First-principles data

1. Ru on a Co site at the Σ5 (310)[001] symmetric tilt grain boundary of CaF2-type CoSi2, 1 solute atom per 0.89 nm²: r²SCAN (remark: not checked against measurements) segregation energy at the most stable site, relative to a substitutional site in bulk CoSi2 (negative = favorable segregation) -1.34 eV